* ordered TiCuAl5.75Ga0.25 (Fmmm): r2SCAN lattice constant a 10.88 Å, b 11.09 Å, unit-cell parameter c 16.22 Å
* calcium iridium boride (CaIrB) (C2/m), Ca-site Ta, 1 in 12: r2SCAN lattice constant a 6.581 Å, b 8.824 Å, unit-cell parameter c 7.177 Å, ΔV_atom/V_atom -3.573 %
* calcium copper oxide (CaCuO2) (P4/mmm), Ca-site Zr, 1 in 8: r2SCAN lattice constant a 3.858 Å, unit-cell parameter c 3.118 Å, ⟨d⟩ from the doped site to its 8 NNs 2.276 Å, ΔV_atom/V_atom -0.157 %
* yttrium nickel silicide (YNi3Si3) (I4/mmm): r2SCAN lattice constant a 3.944 Å, unit-cell parameter c 24.42 Å
* lithium tantalum bismuth oxide (Li2TaBiO6) (R3): r2SCAN lattice constant a 5.212 Å, unit-cell parameter c 14.01 Å
* SrY3In2 (Pmc21): PBEsol lattice constant a 5.382 Å, b 9.387 Å, unit-cell parameter c 6.856 Å, ρ_calc 5.599 g/cc, mean NN distance 3.183 Å, minimum nearest-neighbour distance 3.030 Å
* nickel(II) tungstate (NiWO4) (P2/c), Ni-site Fe, 1 in 4: PBEsol lattice constant a 4.564 Å, b 5.628 Å, unit-cell parameter c 4.920 Å, ⟨d⟩ from the doped site to its 6 NNs 2.027 Å, ΔV_atom/V_atom 1.019 %
* scandium sesquiselenide (Sc2Se3) (P-3m1): HSE06+D3 lattice constant a 3.858 Å, unit-cell parameter c 9.643 Å, ρ_calc 4.366 g/cc, mean NN distance 2.646 Å, average layer-to-layer distance 9.643 Å [observed: Sc2Se3 (Sc2S3 type, orthorhombic, Fddd): density 4.55 g/cm³ (298 K)]
* In2GeSiO7 (Cm), In-site Cd, 1 in 6: r2SCAN lattice constant a 6.707 Å, b 8.763 Å, unit-cell parameter c 4.833 Å, ⟨d⟩ from the doped site to its 6 NNs 2.315 Å, ΔV_atom/V_atom 1.127 %
* zinc aluminum oxide (Zn3Al2O6) (R3m): r2SCAN lattice constant a 3.100 Å, unit-cell parameter c 41.40 Å
* Nb8CN4 (P4/mmm), C-site O, 1 in 4: r2SCAN lattice constant a 4.357 Å, unit-cell parameter c 8.777 Å, ⟨d⟩ from the doped site to its 6 NNs 2.278 Å, ΔV_atom/V_atom -0.324 %
* BaCu4P2 (C2/m): r2SCAN lattice constant a 3.963 Å, b 15.24 Å, unit-cell parameter c 4.009 Å, ρ_calc 6.220 g/cc, mean NN distance 2.436 Å, β (conventional cell) 90.03 deg
* intermetallic CoPtCu (I4mm): PBEsol lattice constant a 2.671 Å, unit-cell parameter c 10.48 Å, ρ_calc 14.11 g/cc, mean NN distance 2.524 Å, minimum nearest-neighbour distance 2.500 Å
* intermetallic WRh2Cu (I4/mmm): r2SCAN lattice constant a 3.883 Å, unit-cell parameter c 7.234 Å, ρ_calc 13.80 g/cc, mean NN distance 2.653 Å, minimum nearest-neighbour distance 2.653 Å
* vanadium disilicide (VSi2) (P3_212), vanadium-site Zr, 1 in 9: r2SCAN lattice constant a 4.591 Å, unit-cell parameter c 6.390 Å, ⟨d⟩ from the doped site to its 10 NNs 2.673 Å, ΔV_atom/V_atom 3.659 %
* Sc4CNSe2 (P2/m): r2SCAN lattice constant a 6.000 Å, b 3.469 Å, unit-cell parameter c 6.398 Å
* Mo3VSeTe7 (P3m1), I substituting for Te (site 6 of 7), 1 in 21: r²SCAN+rVV10 lattice constant a 3.540 Å, unit-cell parameter c 27.96 Å, ⟨d⟩ from the doped site to its 3 NNs 2.735 Å, ΔV_atom/V_atom 0.847 %
* intermetallic Mg3Ag3Zn2 (P-1), Ag-site Pd (8-fold site), 1 in 12: PBEsol lattice constant a 3.521 Å, b 4.333 Å, unit-cell parameter c 9.173 Å, ⟨d⟩ from the doped site to its 8 NNs 2.760 Å, ΔV_atom/V_atom -0.805 %
* Au3SnP7 (P21/m), Sb substituting for P (site 3 of 4), 1 in 28: r2SCAN lattice constant a 6.354 Å, b 11.14 Å, unit-cell parameter c 6.490 Å, ⟨d⟩ from the doped site to its 4 NNs 2.601 Å, ΔV_atom/V_atom 1.717 %
* CaScTaIr2, (100) film, about 9 Å thick: PBEsol lattice constant a 4.336 Å, b 10.90 Å, mean NN distance 2.614 Å, thickness between the outermost atoms 6.867 Å
* Rh6B2Sn3Bi2 (P-62m), Rh-site Pd, 1 in 12: r2SCAN lattice constant a 6.709 Å, unit-cell parameter c 5.657 Å, ⟨d⟩ from the doped site to its 2 NNs 2.246 Å, ΔV_atom/V_atom 0.704 %
* CuBC4N4 (P-43m), V substituting for Cu, 1 in 4: r2SCAN lattice constant a 5.409 Å, ⟨d⟩ from the doped site to its 4 NNs 1.996 Å, ΔV_atom/V_atom 1.346 %
* beta-vanadia, vanadium-site Ir (4-fold site), 1 in 8: r²SCAN+D3(BJ) lattice constant a 6.269 Å, b 3.610 Å, unit-cell parameter c 7.048 Å, ⟨d⟩ from the doped site to its 4 NNs 1.895 Å, ΔV_atom/V_atom 1.573 %
* ordered In0.625Al0.375P0.875Sb0.125 (Pm): r2SCAN lattice constant a 7.136 Å, b 4.121 Å, unit-cell parameter c 13.62 Å
* intermetallic HfTiMoNi (P4mm): r2SCAN lattice constant a 3.197 Å, unit-cell parameter c 6.188 Å
* intermetallic CaLa2Ir (R3m), La-site Sr (site 1 of 2), 1 in 14: r2SCAN lattice constant a 4.198 Å, unit-cell parameter c 29.95 Å, ⟨d⟩ from the doped site to its 3 NNs 3.047 Å, ΔV_atom/V_atom 0.411 %
* copper gallium oxide (CuGa5O8) (F-43m), O-site Cl (next to 4 Ga), 1 in 16: r2SCAN lattice constant a 8.474 Å, ⟨d⟩ from the doped site to its 4 NNs 2.489 Å, ΔV_atom/V_atom 5.334 %
* VPd5As (P4/mmm), Ag substituting for Pd (11-fold site), 1 in 20: r2SCAN lattice constant a 3.960 Å, unit-cell parameter c 6.983 Å, ⟨d⟩ from the doped site to its 11 NNs 2.791 Å, ΔV_atom/V_atom 0.919 %
* ordered Mg0.25Hg0.25Zn0.5Se (Cm): HSE06 lattice constant a 15.46 Å, b 4.154 Å, unit-cell parameter c 7.160 Å, ρ_calc 5.474 g/cc, mean NN distance 2.509 Å, β (conventional cell) 117.6 deg
* CaPdAs (Amm2): r2SCAN (remark: doubtful: the k-mesh, or the interpolation on it, may be too coarse) lattice constant a 4.118 Å
* V3SiC (Cmcm): r2SCAN lattice constant a 3.043 Å, b 9.701 Å, unit-cell parameter c 7.761 Å
* nickel monosilicide (NiSi) (Pmmn), Si-site Co, 12.5% Co: PBEsol lattice constant a 2.950 Å, b 3.154 Å, unit-cell parameter c 4.764 Å, ⟨d⟩ from the doped site to its 6 NNs 2.424 Å, ΔV_atom/V_atom -2.088 %